bare Cu(111), reaction HfCp(NMe2)3 → Hf(C5H5)(NMe2)2* + NMe2* (HfCp(NMe2)3 = (cyclopentadienyl)tris(dimethylamido)hafnium) at a full inhibitor layer of iodoethane (bound by EtI → C2H5* + I*; 2.7 per nm²), 1.48 nm² cell, gas at 10 Pa | transition-state theory on rev-vdW-DF2//r2SCAN+rVV10 (remark: not checked against measurements; a structure isn't fully relaxed; from a constrained structure, not a true saddle; the final products' energy is unknown; the inhibitors move aside, over an unknown barrier; with estimated vibrations) | log10 of the net rate per site in s⁻¹ at 150 °C, for this reaction in the absence of competing ones -21.9 | log10 of the net rate per site in s⁻¹ at 250 °C, for this reaction in the absence of competing ones -18.8 | log10 of the net rate per site in s⁻¹ at 350 °C, for this reaction in the absence of competing ones -16.6
MoOF<sub>2</sub> adsorbed on the Mo(321) surface | optB88-vdW//rev-vdW-DF2 (remark: the same calculation in rev-vdW-DF2 missed its lab check on binding energies; some starts fell apart, so it may be short-lived) | Gibbs adsorption energy within the harmonic approximation at 200 °C and 10 Pa -3.95 eV | Gibbs adsorption energy within the harmonic approximation at 300 °C and 10 Pa -3.65 eV | Gibbs adsorption energy within the harmonic approximation at 400 °C and 10 Pa -3.35 eV
the reaction SiCl2SiCl3* → SiCl3* + SiCl2* on Si-terminated tetragonal MoSi2(112) precovered with 3.2 CH per nm², 1.24 nm² cell | harmonic transition-state theory on r2SCAN+rVV10//rev-vdW-DF2 (remark: the same calculation in rev-vdW-DF2 missed its lab check on clean surfaces' barriers; the barrier may be too high, as the path starts above the reactants' lowest state; the surface itself rearranges) | log10(k<sub>f</sub>/s⁻¹) at 200 °C 2.9 | log10(k<sub>f</sub>/s⁻¹) at 300 °C 4.5 | log10(k<sub>f</sub>/s⁻¹) at 400 °C 5.7
a shorted capacitor of tetragonal (P4mm) KNbO3 (001) between TiC(001) electrodes, 16 cation planes thick, ending in NbO2 below and KO above, rock-salt TiC strained to fit the film, abrupt single-domain model, at the bottom electrode | LDA on r2SCAN+rVV10 geometries (remark: the same calculation in r2SCAN+rVV10 missed its lab check; the electrode is strained by up to 8.1%; sensitive to the k-mesh; carriers spilled into the film in r2SCAN+rVV10, so barriers and fields reflect a pinned band edge, not the interface; includes any change in the interface's bonding) | ΔΦ<sub>B</sub> for electrons (P away from electrode − P toward electrode) 0.47 eV
cubic carbon (C) (Fd-3m), substitutional Ba atom | HSE06 (remark: not converged with the cell's size) | 300 K emission peak width (FWHM) for capture of a CBM electron by the +1 charge state 0.38 eV
an isolated pair of neutral Br and In atoms, lowest electronic state found, spin-unrestricted | scalar-relativistic r2SCAN | N↑ − N↓ at 0.8 Å separation 0.00 | N↑ − N↓ at 0.9 Å separation 0.00 | N↑ − N↓ at 1 Å separation 0.00 | N↑ − N↓ at 1.1 Å separation 0.00 | N↑ − N↓ at 1.2 Å separation 0.00 | N↑ − N↓ at 1.3 Å separation 0.00
the reaction TiCl3* → TiCl2* + Cl* on Si-terminated C54-TiSi2(111) precovered with 13.2 Si per nm², 1.36 nm² cell | rev-vdW-DF2 (remark: this method puts whole depositions too far uphill; the surface itself rearranges; an adsorbed state may be short-lived; the search may have missed a lower arrangement of the layer) | reaction energy with each species adsorbed separately -0.09 eV
the reaction Ti(N(CH3)2)* → Ti(CH3NCH2)* + H* on N/Ti-terminated TiN(100) | rev-vdW-DF2 (remark: this method missed its lab check; the barrier may be too low, as DFT didn't follow the whole path; the top lies below the separated reactants or products) | activation barrier relative to the adsorbed reactant 0.44 eV
the gas-phase dissociation Mo(EtCp)(CO)2(NO)⁺ → Mo(EtCp)(CO)2⁺ (rearranged) + NO | ωB97M-V//ωB97X-D3(BJ) (remark: not checked against measurements; far from the other functionals; the double hybrid and the other functionals disagree; a ground state's spin is unsure) | dissociation energy at 0 K 2.38 eV
hexagonal cobalt (Co) (P6<sub>3</sub>/mmc), diffusion of interstitial N, ferromagnetic, in the fastest direction, within the (001) plane | RPBE + harmonic transition-state theory (remark: this method missed its lab check on diffusivities) | common logarithm of the diffusion constant in m² s⁻¹ at 100 °C -22.5 | common logarithm of the diffusion constant in m² s⁻¹ at 400 °C -15.2 | common logarithm of the diffusion constant in m² s⁻¹ at 800 °C -11.9 | effective activation energy of diffusivity, −k<sub>B</sub> d(ln D)/d(1/T), at 400 °C 1.21 eV | log₁₀[D₀/(m² s⁻¹)] at 400 °C -6.2
the gas-phase dissociative ionization e⁻ + GaH2(NEtMe) → GaH(NEtMe)⁺ + H + 2 e⁻ | PBE0-D3(BJ)//ωB97X-D3(BJ) (remark: not checked against measurements) | thermochemical onset at 0 K 9.62 eV
cation-deficient wurtzite Al<sub>0.75</sub>Sc<sub>0.25</sub>N with 4.17% of cation sites vacant to compensate O on 12.5% of anion sites, stress-free, single Al<sub>34</sub>Sc<sub>12</sub>N<sub>42</sub>O<sub>6</sub> special quasirandom structure, lowest-barrier path found without constraints for polarization reversal in 48 formula units | r2SCAN+rVV10 (remark: not checked against measurements) | ferroelectric switching barrier 69.4 meV per formula unit